Ga3Al2Sb3Bi2 (R3m) (-1% biaxial strain in the (0001) plane) was studied in PET-OMat-S (machine-learned potential), where its strain energy per atom equals 1.837 meV/atom and its average in-plane stress (σ$_{xx}$ + σ$_{yy}$)/2 (tensile > 0) equals -0.951 GPa.

Al$_{7}$Co (P2/m) (-1.5% isotropic strain within the (001) plane) was studied in EAM (force field), where its strain energy per atom equals 4.144 meV/atom and its average in-plane stress (σ$_{xx}$ + σ$_{yy}$)/2 (tensile > 0) equals -2.813 GPa.

ZrTiGe2 (Pmma) (+4.5% shear strain between [010] and [001]) was studied in PET-OMat-S (machine-learned potential), where its strain energy per atom equals 1.731 meV/atom and its shear stress equals 0.704 GPa.

LaMnCo (Imma) (-3% biaxial strain in the (001) plane) was studied in PET-OMat-S (machine-learned potential), where its strain energy per atom equals 9.038 meV/atom and its average in-plane stress (σ$_{xx}$ + σ$_{yy}$)/2 (tensile > 0) equals -2.407 GPa.

SnSi$_{2}$O$_{6}$ (C2) (-1.5% [100] uniaxial strain, lateral dimensions fixed) was studied in MACE-MPA-0 (machine-learned potential), where its strain energy per atom equals 0.622 meV/atom and its longitudinal stress in uniaxial tension (+) or compression (−) equals -0.892 GPa.

matlockite-type BaFCl (P4/nmm) (+1% uniaxial strain along [110], other dimensions held) was studied in PET-OMAD-S (machine-learned potential), where its strain energy per atom equals 0.478 meV/atom and its longitudinal stress in uniaxial tension (+) or compression (−) equals 0.676 GPa.

Al$_{3}$InN$_{4}$ (Pm) (+3% isotropic strain within the (001) plane) was studied in PET-OMat-S (machine-learned potential), where its strain energy per atom equals 21.50 meV/atom and its average in-plane stress (σ$_{xx}$ + σ$_{yy}$)/2 (tensile > 0) equals 9.355 GPa.

GeSi$_{2}$O$_{6}$ (C2) (biaxially strained by +2% in the (001) plane, cell otherwise fixed) was studied in PET-MAD-S 1.6 (machine-learned potential), where its strain energy per atom equals 2.862 meV/atom and its average in-plane stress (σ$_{xx}$ + σ$_{yy}$)/2 (tensile > 0) equals 1.726 GPa.

Within WC, Ge$_{2}$STe (Pm) (strained +4.5% in shear between [001] and [010]) is found to have a strain energy per atom of 1.748 meV/atom and a shear stress of 0.503 GPa.

SnSi$_{4}$Ge$_{5}$ (Cm) (uniaxial strain ε = +1.6% along [001]) was studied in GFN1-xTB (tight binding), where its strain energy per atom equals 2.101 meV/atom and its longitudinal stress in uniaxial tension (+) or compression (−) equals 1.758 GPa.

AlGa$_{3}$In$_{2}$P$_{6}$ (Cm) (+3% [010] uniaxial strain, lateral dimensions fixed) was studied in PET-OMAD-S (machine-learned potential), where its strain energy per atom equals 7.450 meV/atom and its longitudinal stress in uniaxial tension (+) or compression (−) equals 3.557 GPa.

InSc$_{2}$YN$_{4}$ (I4/mmm) (uniaxial strain ε = +1.5% along [100]) was studied in PBEsol, where its strain energy per atom equals 2.257 meV/atom and its longitudinal stress in uniaxial tension (+) or compression (−) equals 3.959 GPa.

ScLaB$_{2}$O$_{6}$ (R$\bar{3}$) (uniaxial strain ε = +1.5% along [11$\bar{2}$0]) was studied in PBEsol, where its strain energy per atom equals 1.198 meV/atom and its longitudinal stress in uniaxial tension (+) or compression (−) equals 2.346 GPa.

A sheet of NbWTe4 (+1.5% uniaxial strain in its plane, at right angles to a shortest lattice vector) was studied in PET-OMat-S (machine-learned potential), where its strain energy per atom equals 1.336 meV/atom and its uniaxial stress (tension positive) equals 0.758 N/m.

Within MACE-MPA-0 (machine-learned potential), Ti$_{2}$ZrHfO$_{8}$ (C222) (uniaxial strain ε = +1.6% along [001]) is found to have a strain energy per atom of 1.547 meV/atom and a longitudinal stress in uniaxial tension (+) or compression (−) of 2.346 GPa.

Hf$_{3}$Na$_{2}$Cl$_{8}$ (R3m) (+1.5% isotropic strain within the (11$\bar{2}$0) plane) was studied in r2SCAN, where its strain energy per atom equals 1.870 meV/atom and its average in-plane stress (σ$_{xx}$ + σ$_{yy}$)/2 (tensile > 0) equals 1.032 GPa.

Within PET-OMat-S (machine-learned potential), WTiO$_{5}$ (Amm2) (uniaxial strain ε = +1.5% along [001]) is found to have a strain energy per atom of 2.071 meV/atom and a longitudinal stress in uniaxial tension (+) or compression (−) of 3.264 GPa.

Within non-SCC DFTB (tight binding), SiO$_{2}$ (I4/mmm) (uniaxial strain ε = -2% along [100]) is found to have a strain energy per atom of 0.484 meV/atom and a longitudinal stress in uniaxial tension (+) or compression (−) of -0.397 GPa.

Within r2SCAN, hcp Ag (P63/mmc) (-3% biaxial strain in the (0001) plane) (remark: doubtful) is found to have a strain energy per atom of 18.85 meV/atom.

MnFeNi6 (P4/mmm) (+1.6% biaxial strain in the (001) plane) was studied in MEAM (force field), where its strain energy per atom equals 4.264 meV/atom and its average in-plane stress (σ$_{xx}$ + σ$_{yy}$)/2 (tensile > 0) equals 3.696 GPa.

Within r2SCAN, ZrSiC$_{2}$ (P3m1) (+2% isotropic strain within the (0001) plane) is found to have a strain energy per atom of 10.06 meV/atom and an average in-plane stress (σ$_{xx}$ + σ$_{yy}$)/2 (tensile > 0) of 5.906 GPa.

Within SevenNet-0 (machine-learned potential), Ga3Al2P5 (Cm) (-1% uniaxial strain along [100]) is found to have a strain energy per atom of 0.587 meV/atom and a longitudinal stress in uniaxial tension (+) or compression (−) of -0.889 GPa.

Within PET-OMat-S (machine-learned potential), Al$_{3}$GaInP$_{5}$ (Imm2) (+2.4% isotropic strain within the (010) plane) is found to have a strain energy per atom of 12.25 meV/atom and an average in-plane stress (σ$_{xx}$ + σ$_{yy}$)/2 (tensile > 0) of 3.644 GPa.

Within rigid-ion Morse (force field), cubic ZrBaO$_{3}$ (Pm$\bar{3}$m) (+0.8% isotropic strain within the (110) plane) is found to have a strain energy per atom of 1.975 meV/atom and an average in-plane stress (σ$_{xx}$ + σ$_{yy}$)/2 (tensile > 0) of 2.640 GPa.

Within PET-OMat-S (machine-learned potential), rutile TiO$_{2}$ (P4$_{2}$/mnm) (uniaxial strain ε = +1% along [100]) is found to have a strain energy per atom of 0.490 meV/atom and a longitudinal stress in uniaxial tension (+) or compression (−) of 1.534 GPa.

NaBiTe2 (I41/amd) (+2.25% shear strain between [110] and [001]) was studied in LDA (remark: doubtful: the cells may differ in a second way, such as a distortion that only some of them made, so their differences needn't come from the stated change), where its strain energy per atom equals 0.102 meV/atom and its shear stress equals 0.222 GPa.

Within r2SCAN, Ti2Ta2Ru5Al (Amm2) (+1% uniaxial strain along [001]) is found to have a strain energy per atom of 1.271 meV/atom and a longitudinal stress in uniaxial tension (+) or compression (−) of 2.996 GPa.

Zr$_{2}$SrBaO$_{6}$ (Imm2) (-3% isotropic strain within the (010) plane) was studied in SevenNet-l3i5+D3(BJ) (machine-learned potential), where its strain energy per atom equals 29.69 meV/atom and its average in-plane stress (σ$_{xx}$ + σ$_{yy}$)/2 (tensile > 0) equals -11.29 GPa.

Within PBE, Ta$_{2}$NaKO$_{6}$ (P4/mmm) (+2.4% isotropic strain within the (110) plane) is found to have a strain energy per atom of 15.87 meV/atom and an average in-plane stress (σ$_{xx}$ + σ$_{yy}$)/2 (tensile > 0) of 8.186 GPa.

Within MACE-MPA-0 (machine-learned potential), L21 GaMnNi$_{2}$ (+4.5% isotropic strain within the (111) plane) is found to have a strain energy per atom of 49.40 meV/atom and an average in-plane stress (σ$_{xx}$ + σ$_{yy}$)/2 (tensile > 0) of 12.97 GPa.

Ge$_{2}$Si$_{3}$ (R$\bar{3}$m) (biaxially strained by +4.5% in the (11$\bar{2}$0) plane, cell otherwise fixed) was studied in GFN1-xTB (tight binding), where its strain energy per atom equals 44.95 meV/atom and its average in-plane stress (σ$_{xx}$ + σ$_{yy}$)/2 (tensile > 0) equals 6.042 GPa.

Within GFN1-xTB (tight binding), GeBi2Te4 (R-3m) (-1% biaxial strain in the (0001) plane) is found to have a strain energy per atom of 1.079 meV/atom and an average in-plane stress (σ$_{xx}$ + σ$_{yy}$)/2 (tensile > 0) of -0.606 GPa.